Simulation summary

crystal	symmetry	method	result
AgSbSO2F6	P21/c	r2SCAN	electron mass parallel to the a-axis 19 m0; conduction-band effective mass along b 25 m0
Ba4Nb3VO12	Im-3m	r2SCAN+U	O 2p electron count per atom (filled states) 5.0; centroid of the occupied O 2p PDOS (E_F = 0) -5.23 eV
Li3 S4 U1	P2/c, No. 13	r2SCAN	volume per atom 19.1 Å3/atom
Er3 S8 Tl3 U1	R-3m, No. 166	r2SCAN+rVV10	volume per atom 27.0 Å3/atom